* tetragonal TiSi2C3 (No. 119), biaxially strained by -2% in the (001) plane: PBE (remark: doubtful) ε(0) 16.3
* orthorhombic sodium iron fluoride NaFeF3 (No. 63), spin-restricted: PBEsol (remark: doubtful) energy relative to the ferromagnetically initialized state 1572 meV per Fe atom
* hexagonal molybdenum vanadium sulfide MoVS4 (No. 187): rev-vdW-DF2 mean atomic volume 17.4 Å³/atom
* orthorhombic GeSi3C4 (No. 25), biaxially strained by -3% in the (001) plane: LDA DOS near EF (about ±0.2 eV) 0.205 states/eV per atom, elastic strain energy 28.36 meV/atom, average of the two in-plane principal stresses (tension taken as positive) -13.05 GPa